Calculated properties

With DFT-PBEsol, we obtain for TiN(001)/a-Al₂O₃/TiN(001) stack with an interstitial O (interface 1, 2.1 Å on the electrode side, density per area 8.6×10¹³ cm⁻²) (remark: one site in one model; the defect moves or rebonds away from this site) a net atomic charge of O from Bader analysis of -1.39 e.
Calculations on the O interstitial (Oᵢ) in cubic Ga₇AlAs₈ (F4̄3m) (alloy with ordered site occupancies) with DFT-r2SCAN yield an oxygen Bader net charge at a total defect charge of 0 of -1.45 e and an oxygen Bader net charge at a total defect charge of -2 of -1.48 e.